Calculated properties

Calculations on S at a regular As–As bond near the interface of Al2O3 on In0.5Ga0.5As(001) with an As-terminated surface (1.2 Å beneath the top (001) surface of In0.5Ga0.5As, As-terminated, in contact with Al2O3, interface 1) with HISS (remark: one site in one model; shallow levels aren't counted; the passivant doesn't stay bonded at the defect; includes a wider rearrangement of the stack) yield a thermodynamically stable charge state for E_F at the In0.5Ga0.5As valence band maximum of 1 e and a most stable defect charge when the Fermi energy is at the bottom of the In0.5Ga0.5As conduction band of 0.00 e.